PBEsol run on CrB-type YGe (space group Cmcm), -2.4% uniaxial strain parallel to [100] finished: mean density of states in a window of roughly ±0.2 eV centred on E_F = 0.534 states/eV per atom, ⟨v_F⟩ = 4.346 10⁵ m/s, uniaxial stress (+ tensile, − compressive) = -2.953 GPa